First-principles data

rev-vdW-DF2 predicts that scission of surface-bound CoH(PF$_3$)$_3$ into surface-bound CoH(PF$_3$)$_2$ and PF$_3$ on the Co/Si termination of CoSi(100) (remark: this method puts whole depositions too far uphill) has a reaction energy E$_{rxn}$, non-interacting separate adsorbates of -1.31 eV.

r2SCAN+rVV10 predicts that the reaction Mo(NtBu)2(NMe2)2 → Mo(NtBu)2(NMe2)* + NMe2* (Mo(NtBu)2(NMe2)2 = bis(tert-butylimido)bis(dimethylamido)molybdenum) at a full inhibitor layer of 3-hexyne (bound by hexyne → C6H9* + ½ H2; 3.4 per nm²), less one molecule per cell, on W(110) (clean surface) (1.48 nm² cell) (remark: not checked against measurements; a product has no bond to the surface, and might desorb; other bonds change too; the inhibitors move aside, over an unknown barrier) has an energy change of reaction from isolated reactants to adsorbed products of -0.11 eV.

optB88-vdW//r2SCAN+rVV10 predicts that the reaction Ru(PhEt)(Et-chd) → Ru(PhEt)* + Et-chd* (Ru(PhEt)(Et-chd) = (1-ethyl-1,4-cyclohexadiene)(ethylbenzene)ruthenium) at a full inhibitor layer of bis(dimethylamino)dimethylsilane (bound by SiMe2(NMe2)2 → SiC4H12N* + C2H6N*; 1.1 per nm²) on clean TiN(100) (1.78 nm² cell) (remark: not checked against measurements; a spectator ligand has slipped on or left its metal) has an energy change of reaction from isolated reactants to adsorbed products of -0.82 eV.

RPBE//rev-vdW-DF2 gives the reaction Ni(CH3N(CH3)CH2C(CH3)O)(dmap)* → Ni(dmap)* + CH3N(CH3)CH2C(CH3)O* on Ni(111) (dmap: 1-dimethylamino-2-propoxide) (remark: this method puts whole depositions too far uphill) a reaction energy E$_{rxn}$, non-interacting separate adsorbates of -0.53 eV.